First-principles data

H-terminated Si(001)-(2×1) under −1.5% biaxial strain, neutral C atom on Si's site, 2.29 nm² supercell by r²SCAN+rVV10 -> mean bond distance from C in the top atomic layer to neighbouring host atoms 1.95 Å, average C–host bond length for C in the second atomic layer 1.96 Å, mean length of the C atom's bonds to the host (in the third atomic layer (between the dimer rows)) 2.00 Å, mean length of the C atom's bonds to the host (in the third atomic layer (under a dimer row)) 1.96 Å, mean length of the C atom's bonds to the host (in the fourth atomic layer (between the dimer rows)) 2.01 Å, mean length of the C atom's bonds to the host (in the fourth atomic layer (under a dimer row)) 1.98 Å